Calculated properties

| Formula | Space group | System | Method | Remark | Result | lab value |
|---|---|---|---|---|---|---|
| ScAuIn5 | No. 123 | - | DFT (r2SCAN) | - | cell parameter a 4.724 Å; c 7.347 Å | - |
| MAX-phase Mo2GaC | - | C-site S (S_{C}), 1 out of 8 | DFT (r2SCAN) | - | cell parameter a 3.072 Å; c 13.27 Å; average distance from the impurity site to the 6 nearest atoms 2.411 Å; volume change per atom 2.387 % | - |
| ordered PbSe0.5Te0.5 | No. 31 | - | hybrid DFT (HSE06) | - | cell parameter a 4.482 Å; b-axis length 12.70 Å; c 4.560 Å; D_calc 7.946 g/cm3; average nearest-neighbor distance 3.054 Å; shortest interatomic distance 2.985 Å | - |
| Zr3Fe2Rh | No. 123 | - | DFT (r2SCAN) | - | cell parameter a 3.219 Å; c 9.735 Å | - |
| Pt7Cu2 | No. 162 | - | DFT (r2SCAN) | - | cell parameter a 4.740 Å; c 6.741 Å; D_calc 18.90 g/cm3; average nearest-neighbor distance 2.692 Å; mean nearest-neighbour (NN) distance of copper for a coordination number of 12 2.714 Å | - |
| Ca2Ag5Zn2 | P4/mmm | Cd substituting for Zn, 1 in 8 | DFT (r2SCAN) | - | cell parameter a 4.356 Å; c 9.684 Å; average distance from the impurity site to the 5 nearest atoms 2.710 Å; volume change per atom 1.291 % | - |
| Nb3B4 | No. 12 | B-site C (C_{B}) (3-fold site), 1 out of 20 | DFT (r2SCAN) | - | cell parameter a 4.563 Å; b-axis length 14.03 Å; c 3.140 Å; average distance from the impurity site to the 3 nearest atoms 1.801 Å; volume change per atom -0.418 % | - |
| ZrNCl | - | 2D form | DFT (r2SCAN) | - | cell parameter a 3.542 Å; b-axis length 4.127 Å; thickness between the outermost atoms 5.653 Å | - |
| RbKLi2Se2 | No. 99 | - | DFT (r2SCAN) | - | cell parameter a 4.553 Å; c 7.403 Å | - |
| Ru3Co2NiCu2 | C222 | Pt substituting for Ru (next to 4 Co, 4 Cu and 4 Ru), 1 in 12 | DFT-PBEsol | doubtful | cell parameter a 5.089 Å; b-axis length 7.292 Å; c 5.095 Å; average distance from the impurity site to the 12 nearest atoms 2.584 Å; volume change per atom 0.473 % | - |
| Ni4Ag3In3 | No. 164 | In-site Pb (Pb_{In}) (11-fold site), 1 out of 9 | DFT (r2SCAN) | - | cell parameter a 4.299 Å; c 10.45 Å; average distance from the impurity site to the 11 nearest atoms 2.888 Å; volume change per atom 0.665 % | - |
| PtAl | - | (110) film, about 9 Å thick | DFT-PBEsol | - | cell parameter a 3.064 Å; b-axis length 4.333 Å; average nearest-neighbor distance 2.576 Å; thickness between the outermost atoms 6.553 Å | - |
| U3Si | No. 140 | - | DFT (r2SCAN) | - | cell parameter a 5.954 Å; c 8.542 Å; D_calc 16.28 g/cm3; average nearest-neighbor distance 2.860 Å; shortest interatomic distance 2.821 Å | a = 6.029, c = 8.687 Å (D0c type), density 15.58 g/cm³ (body-centered tetragonal, X-ray diffraction) |
| Li7AuN2 | No. 65 | - | DFT (r2SCAN) | - | cell parameter a 6.385 Å; b-axis length 10.40 Å; c 3.836 Å | - |
| Ba2IrO4 | No. 139 | O-site Si (Si_{O}) (next to 1 Ir), 1 out of 20 | DFT (r2SCAN) | - | cell parameter a 4.040 Å; c 13.70 Å; avg. dopant–NN distance 2.151 Å; volume change per atom 4.155 % | - |
| Co5Pt7 | No. 8 | - | DFT (r2SCAN) | - | cell parameter a 11.27 Å; b-axis length 3.818 Å; c 8.547 Å | - |
| Ba2HfZrO6 | No. 225 | Ba-site K (K_{Ba}), 1 out of 8 | DFT (r2SCAN) | - | cell parameter a 8.365 Å; average distance from the impurity site to the 12 nearest atoms 3.007 Å; volume change per atom -0.165 % | - |
| PtPd9Sn2 | No. 123 | Sn-site Si (Si_{Sn}), 1 out of 8 | DFT (r2SCAN) | - | cell parameter a 3.965 Å; c 11.92 Å; average distance from the impurity site to the 12 nearest atoms 2.800 Å; volume change per atom -0.248 % | - |
| Sr4In2N | I41/amd | Ca substituting for Sr (13-fold site), 1 in 16 | DFT (r2SCAN) | - | cell parameter a 5.238 Å; c 30.37 Å; avg. dopant–NN distance 2.330 Å; volume change per atom -1.021 % | - |
| ordered Sc0.625Al0.375N | No. 166 | - | DFT (r2SCAN) | - | cell parameter a 3.074 Å; c 59.85 Å | - |
| Ca2PdZn7 | No. 115 | - | DFT (r2SCAN) | - | cell parameter a 4.133 Å; c 10.80 Å | - |
| AlBAs2 | No. 8 | B-site Si (Si_{B}) (site 3 of 3), 1 out of 8 | DFT (r2SCAN) | - | cell parameter a 13.09 Å; b-axis length 7.536 Å; c 6.420 Å; average distance from the impurity site to the 4 nearest atoms 2.381 Å; volume change per atom 2.463 % | - |
| MgNiSi3 | No. 12 | Ni-site Pt (Pt_{Ni}), 1 out of 10 | DFT-PBEsol | - | cell parameter a 3.756 Å; b-axis length 21.36 Å; c 3.828 Å; average distance from the impurity site to the 5 nearest atoms 2.382 Å; volume change per atom 1.190 % | - |
| Ba3V2O8 | No. 166 | Ba-site Sr (Sr_{Ba}) (10-fold site), doped with 8.33% strontium | hybrid DFT (HSE06) | - | cell parameter a 5.792 Å; c 21.14 Å; average distance from the impurity site to the 10 nearest atoms 2.831 Å; volume change per atom -1.001 % | - |
| FeB | Cmcm | Au substituting for Fe, 1 in 12 | DFT (r2SCAN) | - | cell parameter a 2.970 Å; b-axis length 7.656 Å; c 2.954 Å; average distance from the impurity site to the 7 nearest atoms 2.300 Å; volume change per atom 4.196 % | - |
| ordered PtGe0.5Si0.5 | No. 11 | - | DFT (r2SCAN) | - | cell parameter a 5.691 Å; b-axis length 3.647 Å; c 6.083 Å | - |
| Zr4InC2S | No. 187 | - | DFT (r2SCAN) | - | cell parameter a 3.396 Å; c 13.59 Å; D_calc 6.554 g/cm3; average nearest-neighbor distance 2.468 Å; shortest interatomic distance 2.310 Å | - |
| Sn4BiTe5 | No. 87 | - | DFT (r2SCAN) | - | cell parameter a 10.09 Å; c 6.401 Å | - |
| K3In2Br5 | No. 139 | - | DFT (r2SCAN) | - | cell parameter a 4.676 Å; c 33.08 Å | - |
| Mo4S5Se2Te | No. 6 | - | HSE06+D3 | - | cell parameter a 6.778 Å; b-axis length 3.213 Å; c 11.08 Å; D_calc 5.942 g/cm3; average nearest-neighbor distance 2.423 Å; β (conventional cell) 106.0 ° | - |
| YbCu2 | P63/mmc | - | DFT (r2SCAN) | - | cell parameter a 5.176 Å; c 8.415 Å | - |
| HgGa2Se3Te | No. 1 | Hg-site Li (Li_{Hg}), 1 out of 5 | DFT (r2SCAN) | - | cell parameter a 5.850 Å; b-axis length 5.937 Å; c 6.798 Å; average distance from the impurity site to the 4 nearest atoms 2.603 Å; volume change per atom -1.199 % | - |